First-principles data

amorphous InGaZnO4 of low density (5.24 g/cm³), Ga atom (bonded to 4 O; 3.22 Å from the defect) at interstitial H (charge +1; as a hydroxyl; nearest metals Zn at 2.6 Å, Zn at 2.6 Å, In at 2.8 Å, In at 2.9 Å and Ga at 3.2 Å) by HSE06 on r²SCAN geometries (remark: such values missed their lab check; a learned potential made the glass) → ⁷¹Ga quadrupolar coupling constant C_Q 21.5 MHz
amorphous In-Ga-Zn oxide (In:Ga:Zn = 1:2:1), Ga atom (bonded to 5 O; 3.95 Å from the defect) at interstitial H (charge +1; as a hydroxyl; nearest metals Zn at 2.4 Å, In at 2.6 Å, In at 2.6 Å, Ga at 2.9 Å and Ga at 3.0 Å) by HSE06 on r²SCAN geometries (remark: such values missed their lab check; a learned potential made the glass) → ⁷¹Ga quadrupolar coupling constant C_Q -29.9 MHz
In-Ga-Zn oxide (amorphous, 1:4:1 metal atomic ratio), Ga atom (bonded to 4 O; to 5 O without the defect; 3.40 Å from the defect) at an O vacancy (charge 0; the missing O was bonded to 1 In and 2 Ga; nearest metals Ga at 1.3 Å, Ga at 1.6 Å, In at 2.2 Å, In at 3.4 Å and Ga at 3.4 Å) by HSE06 on r²SCAN geometries (remark: such values missed their lab check; a learned potential made the glass) → ⁷¹Ga quadrupolar coupling constant C_Q 14.4 MHz
In-Ga-Zn oxide (amorphous, 1:3:2 metal atomic ratio), Ga atom (neighbours O at 1.88, 1.88, 1.95 and 2.02 Å; H at 1.71 Å; nearest metal In at 3.01 Å; 1.71 Å from the defect) at an O vacancy holding one H (charge +1; as H on metal; the missing O was bonded to 1 In and 2 Ga; nearest metals Ga at 1.8 Å, In at 2.1 Å, Ga at 2.8 Å, Ga at 3.2 Å and Ga at 3.2 Å) by LAK on r²SCAN geometries (remark: such values missed their lab check; a learned potential made the glass) → ⁷¹Ga quadrupolar coupling constant C_Q 24.9 MHz, electric field gradient asymmetry parameter 0.33